Simulation summary

compound & symmetry & method & mean atomic volume [Å³ per atom] \\
\hline
Cd3ZnCr8S16 & P63mc, No. 186 & r2SCAN & 19.0 \\